Simulation summary

Within r2SCAN+rVV10, the band of the antisymmetric N-C stretch of CH3 bonded to N (2 modes per cell) at the reacting site after the step Al-O-H* + Hf(NMe2)4 → Al-O-Hf(NMe2)3* + HNMe2 (earlier: AlMe3 monomer binds at O-H and loses Me as CH4, then H2O replaces the grafted group's Me with OH, releasing CH4 (twice)) on (101) surface of α-cristobalite SiO2 with 4.9 Q³ silanols/nm² (slab model with a cell area of 1.6 nm²) (remark: such values missed their lab check in r2SCAN+rVV10; the product may have lower forms) is found to have a position of the band's lowest-lying mode in the harmonic approximation of 1163 cm⁻¹ and a highest harmonic frequency in the band of 1177 cm⁻¹.